Computed values

formula	case	functional	remark	¹¹⁵In C_Q [MHz]	quadrupolar asymmetry parameter η_Q
underdense amorphous InGaZnO₄ of density 5.53 g/cm³	In atom (bonded to 6 O at 2.15 to 2.32 Å), defect-free quenched configuration #4	DFT (r2SCAN)	such values missed their lab check, which had only other elements; a learned potential made the glass	120	0.31